Simulation summary

With r2SCAN+rVV10, we obtain for CaZn2As2(10-11) (P-3m1) covered by PaAs(100) (Fm-3m) (remark: this method failed a lab check: work of separation) a W_sep of 1.26 J/m2.